DFT results

r2SCAN, of the electrons alone, at long wavelengths gives Ac3AlS6 (space group Cmc2_1, no. 36) an index of refraction of 2.223 and a Δn of 0.040.
HSE06 gives LuNa5O16W4 (space group I4_1/a, no. 88) a theoretical minimum vertical gap between the valence and conduction bands of 6.10 eV.
HSE06 gives Bi(CO3)(OH) (space group P2_12_12_1, no. 19) a theoretical energy band gap of 5.19 eV.
Boltzmann equation in PET-MAD, on a structure that the potential relaxed and DFT didn't gives BeCdF4 (space group I4_1/a, no. 88) (temperature: 300) an isotropic average of the lattice thermal conductivity κl at 300 K from MLP-based BTE calculations of 3.45 W m-1 K-1, a BTE-calculated κ_latt in the direction of easiest heat flow at 300 K (ML interatomic potential) of 4.05 W m-1 K-1, a min. principal κL (300 K, BTE, MLIP) of 2.23 W m-1 K-1, a max/min LTC anisotropy at 300 K (MLIP-BTE) of 1.82, a MLIP-BTE average κ_lat at 300 K with no isotope scattering of 3.46 W m-1 K-1 and a mode-averaged relative phonon linewidth ⟨Γ/ω⟩ (MLFF + BTE, 300 K) of 2.9 %.
r²SCAN predicts that AuCsNi3S2 (space group R-3m, no. 166) (remark: the magnetic order is undecided) has a largest atomic magnetic moment of 0.56 Bohr magnetons, a μ_0M_s of 0.12 T, an abs(P(EF)) of 51 % and an energetic preference for ferromagnetism over the lowest-lying alternative ordering of 0.1 meV per magnetic atom.
the Bethe-Salpeter equation (on r2SCAN's bands) predicts that CuAlCl4 (copper(I) tetrachloroaluminate) (space group P-42c, no. 112) has a total oscillator strength density of the lowest-lying bright exciton of 0.41 per nm³, an E(S1) − E(T1) of 339.8 meV, an oscillator strength f of the lowest-energy bright exciton, maximized over light polarization of 0.6 per nm³, a BSE binding energy of the lowest singlet exciton of 1.042 eV and a splitting between the lowest singlet and the lowest bright exciton of 0.000 meV.
r2SCAN+rVV10 predicts that SbSr2 (space group I4/mmm, no. 139) has a formation energy of -1.06 eV/atom.
time-dependent LDA gives PaCl4 (space group I41/amd) a main peak position of the TDDFT energy-loss function of 24.7 eV.